Relaxed structures from a DFT study of Ge on Si's site near the interface of HfO2/SiO2 on Si(001)

They can include metastable forms and reference structures, such as a clean host or a free molecule. Learned potentials proposed many of the starting structures, and made any amorphous part.

A periodic cell (GeH4Hf33O130Si121, charge -1, net moment 1 μB), relaxed in r2SCAN:
289
Lattice="10.8885 0 0 0 10.8885 0 1.0762 -0.3654 37.9438" pbc="T T T"
O 2.858 2.73 0.113
O 8.325 8.107 0.168
Si 4.037 3.854 0.293
Si 9.465 9.267 0.269
Si 1.6 1.733 0.423
Si 2.01 7.051 0.385
Si 4.109 9.383 0.424
Si 7.207 6.973 0.502
Si 7.515 1.798 0.581
Si 9.183 3.573 0.613
Si 0.246 8.148 1.545
Si 2.831 0.05 1.613
Si 8.489 0.016 1.717
Si 5.676 2.781 1.655
Si 3.033 5.462 1.723
Si 5.64 8.194 1.746
Si 8.311 5.384 1.798
Si 0.109 2.762 1.855
Si 4.273 1.378 2.978
Si 9.788 6.793 3
Si 1.533 9.532 3.001
Si 1.565 4.157 3.075
Si 4.347 6.803 3.132
Si 7.04 9.571 3.053
Si 9.79 1.291 3.197
Si 6.927 4.105 3.162
Si 5.633 0.026 4.38
Si 2.931 2.738 4.373
Si 8.351 2.704 4.427
Si 0.217 5.489 4.438
Si 2.915 8.189 4.378
Si 8.41 8.164 4.367
Si 5.647 5.468 4.533
Si 0.263 10.834 4.492
Si 1.612 1.371 5.787
Si 6.987 1.364 5.776
Si 4.253 4.079 5.8
Si 9.733 4.087 5.768
Si 1.574 6.846 5.777
Si 7.062 6.836 5.803
Si 4.286 9.54 5.758
Si 9.741 9.494 5.794
Si 2.956 0.015 7.148
Si 8.365 -0.004 7.098
Si 0.215 2.727 7.117
Si 5.64 2.726 7.124
Si 8.396 5.446 7.149
Si 2.913 5.471 7.121
Si 5.663 8.19 7.124
Si 0.211 8.155 7.152
Si 4.318 1.376 8.513
Si 9.717 1.36 8.463
Si 1.562 4.115 8.477
Si 7 4.08 8.483
Si 4.295 6.809 8.481
Si 9.747 6.803 8.524
Si 1.574 9.526 8.488
Si 7.031 9.545 8.489
Si 5.698 0.02 9.85
Si 11.057 -0.023 9.808
Si 8.347 2.706 9.829
Si 2.954 2.781 9.81
Si 5.649 5.442 9.84
Si 2.955 8.181 9.837
Si 11.098 5.439 9.866
Si 8.371 8.175 9.853
Si 1.562 1.379 11.051
Si 4.318 4.096 11.248
Si 9.68 4.08 11.175
Si 1.586 6.822 11.196
Si 6.996 6.812 11.199
Si 4.358 9.532 11.182
Si 9.705 9.535 11.247
Si 7.032 1.355 11.268
Si 2.971 0.09 12.373
Si 11.051 2.645 12.401
Si 8.344 5.46 12.548
Si 5.678 2.723 12.63
Si 2.963 5.506 12.569
Si 5.685 8.173 12.6
Si 11.11 8.175 12.555
Si 8.334 -0.043 12.676
Si 1.514 4.039 13.668
Si 1.674 9.611 13.718
Si 4.276 1.314 13.913
Si 9.791 1.315 13.918
Si 9.735 6.815 13.914
Si 7.019 4.113 13.999
Si 4.26 6.901 14.008
Si 6.999 9.477 14.129
Si 2.617 2.534 15.025
Si 10.931 5.172 15.047
Si 0.58 0.187 15.15
Si 8.727 2.964 15.165
Si 3.283 8.745 15.166
Si 5.083 10.387 15.209
Si 5.858 5.756 15.276
Si 8.236 7.846 15.43
O 1.575 1.407 15.608
O 9.842 4.076 15.678
O 7.061 6.76 15.743
H 0.832 5.79 16.138
O 3.032 3.409 16.343
O 8.156 2.2 16.504
H 5.356 -0.081 16.616
O 2.477 8.568 16.627
O 11.236 10.248 16.564
O 5.141 5.403 16.704
O 8.886 8.095 16.941
Si 1.298 9.294 17.487
Si 2.591 3.421 17.894
O 6.455 3.533 17.935
Si 7.848 2.711 18.001
O 9.991 5.897 17.988
O 1.057 3.972 18.076
Si 5.31 4.66 18.111
Si 9.766 7.493 18.168
O 11.216 8.202 18.184
O 2.767 1.912 18.437
O 9.212 3.459 18.511
O 3.806 4.257 18.609
Si 10.486 4.486 18.631
O 2.032 10.106 18.688
O 7.466 1.488 18.967
O 5.939 5.582 19.296
Ge 2.111 0.741 19.503
O 9.014 7.753 19.623
O 11.394 1.344 19.864
O 6.655 10.088 20.003
O 10.714 4.742 20.208
Si 7.519 0.565 20.273
O 9.107 0.264 20.505
Si 6.374 5.196 20.807
O 3.045 0.583 20.948
Si 10.383 1.056 21.068
O 7.821 4.55 21.102
Si 9.199 8.003 21.216
Hf 5.993 8.808 21.318
O 5.271 4.166 21.446
O 6.363 6.667 21.518
O 10.357 8.973 21.605
O 7.045 1.244 21.656
O 3.245 5.773 21.682
Hf 9.721 4.485 21.821
O 10.022 2.434 21.929
O 4.141 8.25 21.911
O 7.853 8.57 22.048
O 9.327 6.594 22.078
O 2.837 3.16 22.201
Si 3.881 4.379 22.209
O 1.543 7.713 22.167
O 11.082 0.309 22.332
Si 3.006 7.2 22.388
O 5.414 10.276 22.6
Hf 3.148 1.053 22.852
Hf 0.687 9.253 23.137
O 11.288 4.832 23.155
Hf 7.581 6.641 23.325
O 2.581 9.963 23.326
Hf 6.575 0.868 23.548
O 4.907 1.983 23.612
O 1.58 1.837 23.773
O 6.466 5.02 23.832
O 3.837 4.62 23.867
Hf 10.431 1.563 23.965
O 8.401 1.994 24.02
O 8.856 4.879 23.958
O 3.34 7.219 24.064
O 5.881 7.624 24.05
Hf 4.443 9.199 24.134
Hf 1.84 3.851 24.192
Hf 10.421 6.048 24.742
O 11.453 7.845 24.673
O 10.619 10.62 24.734
O 8.718 7.461 24.791
O 6.21 10.165 24.915
Hf 7.503 3.622 25.023
Hf 5.04 5.939 24.997
O 3.71 0.367 25.071
O 10.985 3.096 25.275
O 1.372 5.499 25.481
O 6.58 1.687 25.568
Hf 4.544 2.22 25.752
O 2.714 3.03 25.917
O 5.588 4.031 25.944
Hf 2.152 7.335 26.019
O 3.714 8.791 26.041
O 6.693 6.288 26.339
O 3.755 6.038 26.518
O 8.598 9.781 26.531
O 9.781 6.009 26.617
Hf 6.815 -0.23 26.773
Hf 8.292 7.598 26.79
Hf 10.516 10.436 26.795
O 1.448 0.79 26.851
O 7.993 3.773 26.917
O 1.275 9.135 26.875
Hf 3.014 10.488 26.914
O 9.917 1.466 27.045
Hf 0.932 2.729 27.17
O 4.689 0.895 27.368
O 6.49 8.83 27.571
Hf 6.504 4.927 27.904
O 9.967 7.957 28.029
O 1.945 6.923 28.08
O 7.263 1.146 28.209
O 10.384 3.928 28.212
O 2.232 3.808 28.33
Hf 8.871 2.509 28.391
O 4.9 3.672 28.456
Hf 3.371 5.486 28.504
O 8.016 6.186 28.559
Hf 9.948 5.868 28.763
O 5.219 6.398 28.859
O 2.764 9.74 28.876
O 10.613 10.348 28.878
Hf 0.826 8.525 28.987
Hf 5.594 1.889 29.224
O 0.921 1.879 29.351
O 7.294 3.485 29.416
Hf 5.757 8.34 29.401
O 5.406 10.502 29.677
O 3.72 1.521 29.903
O 11.066 6.947 30.117
Hf 2.349 2.984 30.212
O 9.277 1.896 30.281
O 2.903 5.123 30.389
O 7.371 8.213 30.379
Hf 3.6 10.378 30.534
Hf 10.893 0.502 30.594
O 9.532 4.681 30.747
O 4.393 8.484 30.894
O 0.909 9.373 30.893
O 5.842 2.519 31.248
Hf 7.923 3.26 31.41
O 1.934 0.869 31.609
O 1.046 3.7 31.66
Si 7.704 8.412 31.948
Si 10.568 4.516 31.969
O 3.493 3.39 32.079
O 7.062 4.942 32.08
O 9.166 7.848 32.2
Hf 11.159 7.881 32.156
O 9.873 0.104 32.28
O 2.388 7.223 32.264
O 7.458 9.96 32.318
Si 4.822 2.608 32.526
Hf 2.508 5.195 32.475
O 7.799 1.713 32.624
O 11.229 5.826 32.629
O 3.195 9.847 32.702
O 6.492 7.601 32.765
Si 8.401 0.256 32.932
O 4.25 1.12 32.876
O 4.715 5.955 32.949
Si 2.733 0.485 33.001
Hf 4.046 7.963 32.973
O 9.746 3.604 33.067
Si 6.366 5.947 33.105
O 5.434 3.32 33.855
O 11.178 8.734 33.936
O 1.911 0.786 34.318
O 2.434 5.211 34.429
O 7.175 5.842 34.513
O 8.252 0.076 34.551
Si 9.971 3.446 34.738
O 3.402 7.627 34.819
O 11.498 2.89 35.061
O 8.771 2.517 35.248
O 9.243 7.474 35.233
O 3.475 2.545 35.316
O 9.626 4.924 35.278
Si 5.103 2.802 35.39
Si 10.738 8.149 35.373
O 6.187 1.57 35.519
Si 1.945 1.962 35.453
Si 8.473 6.068 35.486
Si 2.43 6.462 35.457
Si 7.801 1.247 35.575
O 11.806 6.984 35.715
O 5.434 3.812 36.622
O 10.801 9.229 36.607
O 1.857 1.27 36.909
O 2.855 5.897 36.914
O 7.852 5.999 36.979
O 8.153 0.789 37.066
H 10.732 3.623 37.218
H 5.834 9.587 37.153
O 4.106 7.882 37.873

A periodic cell (GeH4Hf33O130Si121), relaxed in r2SCAN:
289
Lattice="10.8885 0 0 0 10.8885 0 1.0762 -0.3654 37.9438" pbc="T T T"
O 2.868 2.686 0.125
O 8.334 8.068 0.191
Si 4.039 3.821 0.279
Si 9.469 9.233 0.261
Si 1.599 1.698 0.399
Si 2.011 7.009 0.356
Si 4.117 9.343 0.401
Si 7.518 1.762 0.546
Si 7.211 6.933 0.492
Si 9.193 3.538 0.589
Si 0.254 8.107 1.529
Si 2.835 0.008 1.591
Si 5.684 2.74 1.637
Si 3.031 5.423 1.707
Si 5.643 8.154 1.734
Si 8.487 10.87 1.7
Si 0.111 2.722 1.841
Si 8.319 5.34 1.785
Si 4.284 1.33 2.957
Si 9.8 6.747 2.983
Si 1.546 9.485 2.983
Si 7.046 9.528 3.035
Si 1.573 4.111 3.059
Si 6.941 4.055 3.147
Si 4.354 6.756 3.114
Si 9.795 1.248 3.179
Si 5.64 -0.022 4.37
Si 2.943 2.688 4.36
Si 8.363 2.655 4.429
Si 0.227 5.441 4.429
Si 2.927 8.14 4.372
Si 8.418 8.117 4.353
Si 5.657 5.417 4.52
Si 0.27 10.786 4.477
Si 1.623 1.319 5.774
Si 6.997 1.308 5.77
Si 4.267 4.027 5.789
Si 9.75 4.037 5.763
Si 1.586 6.792 5.769
Si 7.075 6.783 5.79
Si 9.752 9.443 5.782
Si 4.301 9.488 5.75
Si 8.379 -0.061 7.101
Si 2.967 -0.039 7.145
Si 0.231 2.671 7.121
Si 5.652 2.673 7.126
Si 2.925 5.414 7.123
Si 8.409 5.394 7.149
Si 5.679 8.135 7.125
Si 0.223 8.101 7.15
Si 4.333 1.317 8.512
Si 9.736 1.299 8.465
Si 7.021 4.021 8.485
Si 1.581 4.053 8.484
Si 4.315 6.747 8.48
Si 9.767 6.743 8.524
Si 1.588 9.47 8.486
Si 7.048 9.485 8.494
Si 11.076 -0.084 9.821
Si 8.368 2.644 9.843
Si 2.972 2.716 9.829
Si 5.668 5.377 9.849
Si 2.969 8.12 9.84
Si 5.718 -0.033 9.859
Si 11.114 5.373 9.88
Si 8.392 8.11 9.864
Si 1.578 1.315 11.073
Si 9.707 4.005 11.201
Si 7.022 6.737 11.204
Si 1.607 6.755 11.201
Si 4.374 9.476 11.179
Si 7.052 1.298 11.286
Si 4.345 4.025 11.262
Si 9.725 9.47 11.257
Si 2.993 0.024 12.395
Si 11.077 2.574 12.454
Si 2.986 5.434 12.576
Si 8.355 5.375 12.578
Si 5.714 8.113 12.588
Si 11.13 8.103 12.564
Si 8.356 -0.102 12.694
Si 5.704 2.659 12.67
Si 1.557 3.974 13.707
Si 1.7 9.53 13.725
Si 4.303 1.238 13.942
Si 9.757 6.734 13.914
Si 9.812 1.229 13.968
Si 4.31 6.823 13.983
Si 7.043 4.037 14.064
Si 7.013 9.411 14.125
Si 2.656 2.464 15.077
Si 10.965 5.111 15.072
Si 3.313 8.629 15.149
Si 0.623 0.094 15.183
Si 8.76 2.878 15.238
Si 5.1 10.297 15.233
Si 5.876 5.711 15.318
Si 8.262 7.788 15.412
O 1.594 1.337 15.601
O 9.885 4.002 15.688
O 7.092 6.708 15.775
H 0.883 5.749 16.134
O 3.064 3.272 16.428
O 8.224 2.131 16.596
O 2.486 8.355 16.571
O 0.47 10.164 16.602
H 5.379 10.708 16.639
O 5.078 5.422 16.714
O 8.977 8.108 16.867
Si 1.425 9.182 17.494
O 6.496 3.599 17.812
O 10.023 5.889 17.881
Si 2.578 3.355 17.972
Si 7.854 2.747 18.051
O 1.061 3.969 18.072
Si 5.309 4.657 18.115
Si 9.814 7.474 18.11
O 11.267 8.189 18.241
O 2.596 1.88 18.604
O 9.211 3.502 18.554
O 3.837 4.172 18.641
Si 10.502 4.518 18.636
O 2.371 9.964 18.568
O 7.344 1.637 19.093
O 5.962 5.584 19.274
Ge 2.159 0.511 19.54
O 8.983 7.706 19.52
O 11.31 0.498 19.759
O 6.311 10.202 19.991
O 8.858 -0.07 20.198
O 10.75 4.885 20.171
Si 7.358 0.548 20.266
Si 10.311 -0.152 20.81
Si 6.376 5.339 20.819
O 2.976 0.543 21.051
Si 9.179 8.077 21.078
O 7.846 4.815 21.216
O 10.455 9.101 21.166
Hf 5.885 8.943 21.414
O 5.27 4.314 21.459
O 6.311 6.846 21.454
O 7.153 1.125 21.746
O 3.181 5.877 21.667
Hf 9.823 4.617 21.852
O 4.03 8.365 21.851
O 7.896 8.728 21.905
O 9.447 6.833 22.094
O 10.137 2.759 22.193
O 2.88 3.232 22.225
Si 3.87 4.505 22.212
O 1.458 7.841 22.195
O 10.676 0.228 22.336
Si 2.928 7.304 22.379
O 5.217 10.459 22.672
Hf 3.216 1.151 22.928
O 11.378 5.084 23.174
Hf 7.615 6.751 23.243
Hf 0.665 9.361 23.246
O 2.483 10.042 23.457
Hf 6.524 0.947 23.646
O 1.544 1.85 23.702
O 4.937 2.14 23.689
Hf 10.354 1.707 23.831
O 6.479 5.181 23.78
O 3.805 4.777 23.852
O 8.871 4.997 23.932
O 5.863 7.763 23.937
O 8.309 2.082 24.058
O 3.302 7.344 24.054
Hf 1.827 3.897 24.154
Hf 4.406 9.304 24.209
O 10.646 -0.203 24.74
O 11.428 7.927 24.706
Hf 10.417 6.121 24.769
O 8.681 7.534 24.776
Hf 5.036 6.063 24.949
O 6.235 10.194 24.921
Hf 7.495 3.737 24.959
O 3.747 0.458 25.122
O 10.975 3.203 25.216
O 1.359 5.566 25.543
O 6.547 1.723 25.676
O 5.602 4.157 25.83
O 2.709 3.095 25.863
Hf 4.587 2.344 26.009
Hf 2.132 7.397 26.015
O 3.713 8.837 26.089
O 6.658 6.364 26.32
O 3.753 6.107 26.506
O 9.742 6.077 26.634
O 8.599 9.818 26.551
Hf 6.789 -0.206 26.804
Hf 8.264 7.651 26.79
Hf 10.503 10.541 26.753
O 1.463 0.878 26.876
O 7.984 3.818 26.873
O 1.236 9.194 26.889
Hf 2.994 10.533 26.946
O 9.931 1.569 27.025
Hf 0.913 2.813 27.106
O 4.747 0.742 27.437
O 6.481 8.833 27.6
Hf 6.461 4.913 27.814
O 4.995 3.326 28.066
O 1.902 6.997 28.087
O 9.895 7.977 28.098
O 10.384 3.996 28.206
O 7.34 1.109 28.252
O 2.279 3.821 28.301
Hf 8.863 2.573 28.379
Hf 3.254 5.581 28.47
O 7.942 6.186 28.538
Hf 9.879 5.915 28.785
O 5.165 6.307 28.849
O 2.727 9.769 28.897
O 10.579 10.409 28.867
Hf 11.64 8.589 28.994
Hf 5.643 1.782 29.243
O 0.895 1.932 29.358
O 7.239 3.501 29.394
Hf 5.744 8.269 29.398
O 5.433 10.474 29.738
O 3.724 1.517 29.892
O 11.05 6.968 30.129
Hf 2.35 2.982 30.194
O 9.256 1.961 30.278
O 2.939 5.107 30.371
O 7.338 8.152 30.404
Hf 3.604 10.375 30.534
Hf 10.867 0.549 30.581
O 9.488 4.717 30.748
O 4.364 8.447 30.868
O 11.729 9.405 30.901
O 5.804 2.559 31.235
Hf 7.885 3.287 31.389
O 1.927 0.88 31.6
O 1.025 3.736 31.617
Si 10.541 4.531 31.952
Si 7.675 8.418 31.962
O 3.448 3.381 32.099
O 7.049 4.972 32.082
Hf 11.129 7.89 32.146
O 9.137 7.866 32.231
O 9.844 0.149 32.269
O 2.36 7.227 32.252
O 7.433 9.978 32.276
Hf 2.474 5.2 32.447
Si 4.796 2.619 32.52
O 7.752 1.734 32.607
O 11.199 5.833 32.633
O 3.19 9.849 32.684
O 6.464 7.624 32.802
Si 8.366 0.278 32.899
O 4.245 1.122 32.877
O 4.698 5.958 32.945
Si 2.726 0.49 32.985
Hf 4.024 7.958 32.959
O 9.741 3.597 33.052
Si 6.345 5.962 33.111
O 5.415 3.327 33.852
O 11.175 8.728 33.943
O 1.908 0.776 34.31
O 2.413 5.198 34.406
O 8.218 0.074 34.519
O 7.157 5.84 34.52
Si 9.962 3.436 34.714
O 3.383 7.618 34.813
O 11.486 2.877 35.059
O 8.765 2.508 35.242
O 9.235 7.462 35.249
O 3.463 2.541 35.327
O 9.618 4.909 35.27
Si 1.935 1.953 35.437
Si 5.09 2.799 35.377
Si 2.417 6.444 35.434
Si 10.734 8.131 35.367
Si 7.787 1.241 35.548
O 6.175 1.571 35.522
Si 8.466 6.052 35.475
O 11.798 6.968 35.729
O 5.423 3.8 36.622
O 10.794 9.208 36.611
O 1.849 1.254 36.898
O 2.852 5.862 36.89
O 8.149 0.763 37.039
O 7.854 5.966 36.977
H 5.847 9.546 37.136
H 10.754 3.6 37.205
O 4.115 7.838 37.867

A periodic cell (GeH4Hf33O130Si121), relaxed in r2SCAN:
289
Lattice="10.8885 0 0 0 10.8885 0 1.0762 -0.3654 37.9438" pbc="T T T"
O 2.861 2.732 0.132
O 8.324 8.115 0.185
Si 4.04 3.858 0.277
Si 9.468 9.271 0.251
Si 1.598 1.736 0.408
Si 2.01 7.049 0.364
Si 4.109 9.388 0.402
Si 7.207 6.974 0.485
Si 7.518 1.801 0.555
Si 9.189 3.581 0.591
Si 0.249 8.15 1.529
Si 2.833 0.053 1.599
Si 5.682 2.782 1.64
Si 8.491 0.023 1.702
Si 3.035 5.466 1.708
Si 5.639 8.198 1.729
Si 0.107 2.768 1.843
Si 8.315 5.387 1.783
Si 4.278 1.379 2.962
Si 9.792 6.796 2.984
Si 1.537 9.533 2.985
Si 7.041 9.575 3.033
Si 6.934 4.105 3.146
Si 1.567 4.161 3.058
Si 4.35 6.806 3.115
Si 9.79 1.297 3.182
Si 5.635 0.028 4.371
Si 2.934 2.74 4.362
Si 8.355 2.707 4.428
Si 0.22 5.492 4.428
Si 2.919 8.191 4.373
Si 8.41 8.168 4.355
Si 5.652 5.468 4.521
Si 0.264 10.838 4.48
Si 1.613 1.374 5.776
Si 6.986 1.364 5.77
Si 4.256 4.082 5.788
Si 9.739 4.092 5.763
Si 1.575 6.847 5.77
Si 7.064 6.838 5.791
Si 4.291 9.543 5.751
Si 9.741 9.499 5.783
Si 2.957 0.018 7.147
Si 8.367 -0.003 7.102
Si 0.219 2.729 7.12
Si 5.64 2.73 7.125
Si 2.916 5.473 7.123
Si 5.668 8.191 7.126
Si 8.398 5.45 7.151
Si 0.211 8.16 7.151
Si 4.32 1.378 8.513
Si 9.722 1.361 8.466
Si 1.567 4.116 8.481
Si 7.002 4.083 8.485
Si 4.3 6.809 8.482
Si 9.75 6.807 8.526
Si 1.574 9.53 8.487
Si 7.033 9.546 8.493
Si 11.06 -0.023 9.821
Si 8.349 2.707 9.84
Si 2.958 2.782 9.825
Si 2.955 8.182 9.846
Si 5.7 0.024 9.859
Si 5.653 5.444 9.852
Si 11.101 5.441 9.876
Si 8.374 8.175 9.867
Si 1.565 1.38 11.065
Si 9.683 4.083 11.187
Si 1.588 6.824 11.206
Si 6.997 6.813 11.214
Si 4.358 9.537 11.19
Si 7.033 1.357 11.28
Si 4.322 4.099 11.262
Si 9.709 9.535 11.26
Si 2.973 0.091 12.396
Si 11.054 2.648 12.423
Si 2.965 5.51 12.586
Si 8.345 5.46 12.574
Si 5.687 8.179 12.619
Si 11.114 8.174 12.574
Si 8.335 -0.041 12.694
Si 5.681 2.724 12.653
Si 1.519 4.042 13.687
Si 1.677 9.61 13.737
Si 4.282 1.313 13.935
Si 9.794 1.314 13.934
Si 9.74 6.815 13.934
Si 7.02 4.111 14.026
Si 4.263 6.903 14.024
Si 7.001 9.481 14.15
Si 2.622 2.537 15.048
Si 10.939 5.174 15.073
Si 0.581 0.184 15.173
Si 8.731 2.956 15.193
Si 3.284 8.745 15.193
Si 5.089 10.389 15.239
Si 5.855 5.759 15.302
Si 8.242 7.848 15.455
O 1.576 1.407 15.612
O 9.848 4.073 15.68
O 7.064 6.762 15.745
H 0.844 5.793 16.158
O 3.032 3.419 16.354
O 8.172 2.183 16.522
H 5.362 -0.076 16.643
O 2.476 8.568 16.641
O 11.237 10.241 16.575
O 5.124 5.426 16.72
O 8.892 8.096 16.953
Si 1.299 9.294 17.513
Si 2.594 3.42 17.913
O 6.469 3.558 17.89
Si 7.849 2.717 18.017
O 9.994 5.894 17.984
O 1.061 3.977 18.081
Si 5.315 4.666 18.123
Si 9.768 7.487 18.188
O 11.218 8.196 18.195
O 2.765 1.904 18.429
O 9.218 3.459 18.513
O 3.816 4.249 18.619
Si 10.49 4.488 18.648
O 2.036 10.112 18.697
O 7.432 1.513 18.986
O 5.95 5.581 19.301
Ge 2.12 0.746 19.522
O 9.009 7.747 19.629
O 11.404 1.354 19.868
O 6.657 10.091 20.002
O 10.718 4.753 20.217
Si 7.518 0.568 20.28
O 9.114 0.279 20.474
Si 6.382 5.2 20.818
O 3.064 0.584 20.952
Si 10.383 1.063 21.066
O 7.828 4.549 21.098
Si 9.2 8.007 21.224
Hf 5.995 8.816 21.327
O 5.276 4.169 21.446
O 6.373 6.674 21.519
O 10.364 8.977 21.591
O 7.06 1.237 21.668
O 3.248 5.774 21.678
Hf 9.721 4.488 21.835
O 10.021 2.438 21.926
O 4.143 8.25 21.901
O 9.329 6.598 22.082
O 7.858 8.58 22.054
O 2.844 3.159 22.2
Si 3.885 4.381 22.21
O 1.546 7.715 22.161
O 11.074 0.31 22.329
Si 3.009 7.201 22.383
O 5.41 10.284 22.605
Hf 3.158 1.056 22.863
Hf 0.69 9.254 23.132
O 11.293 4.836 23.155
Hf 7.584 6.65 23.333
O 2.582 9.965 23.324
Hf 6.579 0.867 23.561
O 4.915 1.99 23.619
O 1.582 1.837 23.769
O 6.471 5.025 23.828
O 3.84 4.623 23.866
Hf 10.433 1.563 23.965
O 8.404 1.997 24.022
O 8.86 4.882 23.956
O 5.882 7.631 24.047
O 3.344 7.223 24.059
Hf 4.442 9.202 24.137
Hf 1.844 3.852 24.192
Hf 10.426 6.05 24.744
O 11.458 7.845 24.668
O 10.622 10.619 24.731
O 8.725 7.465 24.794
O 6.211 10.164 24.919
Hf 7.505 3.625 25.022
Hf 5.042 5.942 24.994
O 3.712 0.37 25.067
O 10.988 3.099 25.272
O 1.376 5.5 25.481
O 6.585 1.687 25.575
Hf 4.549 2.225 25.758
O 2.717 3.03 25.915
O 5.592 4.034 25.94
Hf 2.155 7.336 26.015
O 3.716 8.793 26.041
O 6.697 6.288 26.335
O 3.758 6.041 26.516
O 8.6 9.781 26.532
O 9.783 6.007 26.617
Hf 6.816 -0.234 26.777
O 1.448 0.791 26.848
Hf 8.294 7.599 26.791
Hf 10.517 10.437 26.791
O 7.995 3.773 26.916
O 1.276 9.135 26.872
Hf 3.014 10.49 26.911
O 9.918 1.467 27.039
Hf 0.932 2.73 27.165
O 4.689 0.893 27.368
O 6.495 8.824 27.57
Hf 6.505 4.926 27.899
O 9.969 7.955 28.029
O 1.944 6.921 28.078
O 7.266 1.142 28.212
O 10.386 3.926 28.213
O 2.234 3.806 28.328
Hf 8.872 2.508 28.386
O 4.902 3.665 28.445
Hf 3.371 5.486 28.497
O 8.017 6.184 28.558
Hf 9.949 5.867 28.759
O 5.219 6.393 28.857
O 2.763 9.738 28.871
O 10.614 10.347 28.875
Hf 0.828 8.525 28.981
Hf 5.595 1.887 29.217
O 0.922 1.877 29.35
O 7.293 3.482 29.412
Hf 5.76 8.334 29.397
O 5.405 10.492 29.67
O 3.723 1.517 29.906
O 11.066 6.947 30.119
Hf 2.352 2.981 30.206
O 9.277 1.896 30.28
O 2.907 5.122 30.386
O 7.374 8.209 30.377
Hf 3.599 10.372 30.526
Hf 10.894 0.501 30.588
O 9.53 4.679 30.745
O 4.394 8.478 30.892
O 0.914 9.373 30.888
O 5.844 2.514 31.245
Hf 7.923 3.257 31.401
O 1.936 0.868 31.609
O 1.048 3.701 31.654
Si 7.704 8.412 31.945
Si 10.57 4.516 31.962
O 3.493 3.388 32.078
O 7.065 4.939 32.078
Hf 11.158 7.878 32.141
O 9.165 7.851 32.207
O 9.874 0.1 32.277
O 2.387 7.222 32.261
O 7.454 9.961 32.313
Si 4.823 2.607 32.519
Hf 2.507 5.194 32.462
O 7.802 1.716 32.63
O 11.228 5.825 32.628
O 3.202 9.846 32.702
O 6.493 7.6 32.764
Si 8.402 0.255 32.922
O 4.252 1.123 32.888
O 4.716 5.952 32.947
Si 2.737 0.483 32.996
Hf 4.048 7.961 32.962
O 9.752 3.601 33.065
Si 6.366 5.946 33.096
O 5.435 3.322 33.85
O 11.19 8.728 33.931
O 1.915 0.784 34.317
O 2.429 5.205 34.424
O 8.256 0.072 34.545
O 7.177 5.841 34.509
Si 9.973 3.446 34.726
O 3.405 7.625 34.818
O 11.499 2.89 35.066
O 9.248 7.473 35.239
O 3.478 2.545 35.328
O 8.778 2.518 35.255
O 9.63 4.921 35.279
Si 1.947 1.964 35.441
Si 5.106 2.802 35.377
Si 2.432 6.459 35.442
Si 10.746 8.144 35.36
O 6.19 1.573 35.523
Si 8.477 6.066 35.471
Si 7.803 1.247 35.557
O 11.813 6.986 35.73
O 5.435 3.811 36.616
O 10.8 9.23 36.599
O 1.855 1.274 36.906
O 2.861 5.889 36.904
O 7.857 5.997 36.971
O 8.153 0.784 37.055
H 5.835 9.594 37.135
H 10.754 3.638 37.206
O 4.104 7.886 37.87
